Simulation summary

[DFT (PBE)] ordered W0.5Mo0.5P1.5As0.5 (space group Cm), neutral As monovacancy (VAs), 36-site supercell: mean density of states in a window of roughly ±0.4 eV centred on EF = 0.446 states/eV per atom
[BLYP] Pb6S5Se (space group P2/m), (110) slab, t_film = 11.1 Å (remark: doubtful: it includes the strain energy of another functional's geometry): surface energy σ = 0.3 J m-2
[DFT (PBEsol)] Li5NCl2 (space group R-3m), C substituting for N (CN), substitution level 1/4 (remark: doubtful: the moment doesn't fit the electron count, so bands are partly filled on this k-mesh): total spin moment ms of the cell = 0.778 μ_B, maximum spin magnetic moment on a single atom = 0.324 μ_B
[DFT-LDA] ordered Ta0.5Nb0.5N (space group P-6m2), neutral N monovacancy (VN), 36-site supercell: mean density of states in a window of roughly ±0.4 eV centred on EF = 0.202 states/eV per atom
[DFT (PBE)] AgAl (space group R-3m), (10-11) slab, t_film = 7.7 Å: average nearest-neighbor distance = 2.691 Å, slab thickness between the outermost nuclei = 6.730 Å, min. internuclear distance = 2.669 Å
[MACE-MPA-0 (machine-learned potential)] MgBi2TiS6 (space group R3), Zn substituting for Bi (ZnBi) (site 2 of 2), substitution level 1/6: substitution energy = 0.3 eV
[mBJ] ordered Al0.5In0.5GaZnO4 (space group Pm): electron effective mass = 0.35 m_0
[HSE06@PBE] Na2Bi2SO3 (space group Imm2): calculated band gap = 2.2 eV